Formula	Method	Remark	log10 of the compensating charge concentration in cm⁻³
niobium-doped WSe2 with a dopant concentration of 10^20.6 cm⁻³, grown at 1100 °C and anion share 0.65	HSE06 defect energies with mass action	an upper limit	12
BAs, doped with 10^18.5 cm⁻³ Be, grown at 900 °C with anion share 1	our DFT code (r2SCAN)	an upper limit	12
MoSe2, doped with 10^20.7 cm⁻³ Nb, grown at 800 °C with anion share 0.7	VASP (PBEsol)	an upper limit	12
magnesium-doped GaAs with a dopant concentration of 10^16.6 cm⁻³, grown at 700 °C and anion share 0.5	HSE (33% exact exchange) defect energies with PBEsol corrections in mass action	an upper limit	12
zinc-doped GaAs with a dopant concentration of 10^18 cm⁻³, grown at 520 °C and anion share 0.5	HSE (33% exact exchange) defect energies in mass action	an upper limit	12
Ga-doped Ge (10^19.7 cm⁻³) grown at 900 °C	VASP (PBEsol)	an upper limit	12
4H polytype of SiC containing 10^17 Al dopant atoms/cm³ after 1400 °C growth in a 10^−1 bar hydrogen ambient with anion share 0.5 followed by annealing at 1200 °C	HSE06 defect energies in mass action	hydrogen from H2 or its compound with the anion, whichever gives it the lower chemical potential; an upper limit	12
nitrogen-doped Cu2O with a dopant concentration of 10^15 cm⁻³, grown at 670 °C and anion share 1	our DFT code (r2SCAN)	-	14.43